Sr6GeO8 (#225); r2SCAN shifted to the HSE06 gap; long-wavelength refractive index: 1.81; high-frequency dielectric constant ε∞: 3.26; real refractive index (589 nm): 1.84; V-number: 27; photon energy hν at the 1 per micron onset of direct absorption: 3.36 eV; computed offset of the absorption onset above the band gap: 0.18 eV
Mn2PtAu4 (C2/m); r2SCAN meta-GGA; site-projected magnetic moment of Mn: 4.21 Bohr magnetons; site-projected magnetic moment of Pt: 0.16 Bohr magnetons
La2Rh3AgGe4 (P-4m2); r2SCAN meta-GGA; number of 4d electrons per silver atom in filled states: 9.7; mean energy of the filled silver 4d states measured from the Fermi level: -5.54 eV; number of 4s electrons per germanium atom in filled states: 1.4; mean energy of the filled germanium 4s states measured from the Fermi level: -8.93 eV; number of 4p electrons per germanium atom in filled states: 2.8; mean energy of the filled germanium 4p states measured from the Fermi level: -3.12 eV
TlVCl6 (R-3); HSE06 hybrid DFT; computed band-gap energy: 1.6 eV
Gd2RuAl3 (#194); r2SCAN meta-GGA; mean atoms-in-molecules (AIM) basin volume for Gd: 18.5 Å^3; mean atoms-in-molecules (AIM) basin volume for Ru: 30.5 Å^3; mean atoms-in-molecules (AIM) basin volume for Al: 16.5 Å^3
zirconium monosulfide (ZrS) (#129); r2SCAN meta-GGA; abs(CQ) for S: 3.01 MHz; max. NQR freq. (S): 1.50 MHz
Fe4O5F3 (#2); r2SCAN+U shifted to the HSE06 gap; long-wavelength refractive index: 2.45; high-frequency dielectric constant ε∞: 6.02; real refractive index (589 nm): 2.48; Δn(λ → ∞): 0.358; birefringence (λ = 589 nm): 1.377; photon energy hν at the 1 per micron onset of direct absorption: 1.53 eV
Fe2CoSn3 (#65); r2SCAN meta-GGA; number of 3d electrons per iron atom in filled states: 6.8; mean energy of the filled iron 3d states measured from the Fermi level: -3.01 eV; number of 3d electrons per cobalt atom in filled states: 7.9; mean energy of the filled cobalt 3d states measured from the Fermi level: -2.71 eV; number of 5s electrons per tin atom in filled states: 1.5; mean energy of the filled tin 5s states measured from the Fermi level: -8.02 eV
Sr2InBi2 (#36); r2SCAN+rVV10; average Bader charge of Sr: 1.36 e; average Bader charge of In: -0.03 e; average Bader charge of Bi: -1.35 e
TiNiZn (#63); r2SCAN meta-GGA; CIE 1976 lightness: 79; colour parameter a*: 2; b* coordinate in CIELAB colour space: 2; C* (CIELAB color): 3
CdPa4O10 (#87); r2SCAN meta-GGA; number of 4d electrons per cadmium atom in filled states: 9.9; mean energy of the filled cadmium 4d states measured from the Fermi level: -9.82 eV; number of 6d electrons per protactinium atom in filled states: 1.4; mean energy of the filled protactinium 6d states measured from the Fermi level: -6.76 eV; number of 5f electrons per protactinium atom in filled states: 1.6; mean energy of the filled protactinium 5f states measured from the Fermi level: -3.92 eV
CdCoPu2O8 (#65); r2SCAN+U; electron effective mass along [001]: 1.2 mₑ; effective electron mass in the b direction: 16 mₑ
Ba3Ni7B2 (R-3m); r2SCAN meta-GGA; CIE 1976 lightness: 77; colour parameter a*: 0.00; b* coordinate in CIELAB colour space: 1; C* (CIELAB color): 1
La2NiIr4As3 (#115); r2SCAN meta-GGA; enthalpy of formation: -0.8 eV atom⁻¹
ScPtAu2 (#139); r2SCAN meta-GGA; C11: 210 GPa; C12: 134 GPa; C13: 135 GPa; C33: 217 GPa; C44: 74.0 GPa; C66: 15.3 GPa
Y3CTe (#63); r2SCAN meta-GGA; atomic volume: 24 Å^3/atom